Computed values

At the r2SCAN meta-GGA level, the 99Ru Mössbauer spectrum of Rb2RuTe3O12 (space group R-3m) shows a ruthenium isomer shift referenced to metallic ruthenium of -0.22 mm/s, an eQV_zz(Ru) of -1.19 mm/s, a Ru-site V_zz of -15.3 ×10²¹ V/m² and an EFG asymmetry parameter η at the Ru site of 0.00. According to r2SCAN meta-GGA, the 99Ru Mössbauer spectrum of Y2RuSn2 (space group C2/m) has a ruthenium isomer shift referenced to metallic ruthenium of -0.35 mm/s, an eQV_zz(Ru) of 0.46 mm/s, a Ru-site V_zz of 5.94 ×10²¹ V/m² and an EFG asymmetry parameter η at the Ru site of 0.04.